At the hybrid DFT (HSE06) level, interstitial H atom in the vicinity of the a-HfO2/a-SiO2 interface (within amorphous SiO2, 2.3 Å off interface 2, attached to 1 O in charge state q = +1, to 1 Si in charge state q = -1) (remark: one site in one model; a metastable level; includes a wider rearrangement of the stack; the H stays a proton, with its electrons on the stack's own atoms; not converged with the cell's size; this method missed its lab check) shows a defect level (0/-1) above EV of a-HfO2 of 2.36 eV, a (0/-1) charge transition level below the CBM of amorphous HfO2 of 3.20 eV, a defect level (0/-1) above EV of a-SiO2 of 2.85 eV and a (0/-1) charge transition level below the CBM of amorphous SiO2 of 4.62 eV.

At the TASK level, an O vacancy near the interface of amorphous HfO2 on amorphous Al2O3 (5.2 Å into the amorphous HfO2 from interface 2, at a site bonded to 4 Hf) (remark: one site in one model; a lower structure may be missing; the same calculation in HSE06 missed its lab check) shows a defect level (+2/0) above EV of a-HfO2 of 3.44 eV.